Calculated properties

When SrIrCuGe2 (I-4m2, tetragonal) is calculated with r2SCAN, the 5d-projected electron count per Ir site in the occupied bands is 8.2, the iridium 5d band centre (filled states only, Fermi level at zero) is -2.98 eV, the 3d-projected electron count per Cu site in the occupied bands is 9.7, the copper 3d band centre (filled states only, Fermi level at zero) is -3.50 eV, the 4s-projected electron count per Ge site in the occupied bands is 1.5 and the germanium 4s band centre (filled states only, Fermi level at zero) is -9.12 eV.
When Tl2Co3ScF12 (C2/m) is calculated with r²SCAN+U, the bare plasma frequency ω_pl is 0.66 eV, the rms band velocity at the Fermi level is 0.70 ×10⁵ m/s, the figure of merit ρ_0λ is 88.0 ×10⁻¹⁶ Ω m², the smallest principal plasma frequency is 0.07 eV, the max. plasma freq. is 1.02 eV and the ρλ along the most favorable axis is 40.8 ×10⁻¹⁶ Ω m².